Simulation summary

compound  case  theory  remark  log10 of the forward rate constant in site⁻¹ s⁻¹ at 200 °C and unit coverages  log10 of the forward rate constant in site⁻¹ s⁻¹ at 300 °C and unit coverages  log10 of the forward rate constant in site⁻¹ s⁻¹ at 400 °C and unit coverages  log10 of the reverse rate constant in s⁻¹ at 300 °C, per site at unit coverages
formation of CH$_{3}$C(O)CHC(CH$_{2}$)O* + OH* from acac* + O* on the Ru(10$\bar{1}$5) facet  acac: acetylacetonate  harmonic transition-state theory on RPBE//rev-vdW-DF2  -  -2.1  0.5  2.3  4.6
reaction MoCp2* + O* → Mo(Cp)* + cyclo[CH(O)CHCHCHCH]* on Mo(110)  -  harmonic transition-state theory on rev-vdW-DF2  this method missed its lab check on barriers; only an estimate, as no saddle converged  -9.2  -5.3  -2.5  9.0
reaction Rh(cod)(Cp)* + O* → Rh(cyclo[CCH2CH2CHCHCH2CH2CH])(Cp)* + OH* on Rh(211)  cod: 1,5-cyclooctadiene  harmonic transition-state theory on RPBE//rev-vdW-DF2  -  4.6  6.0  6.9  -11.5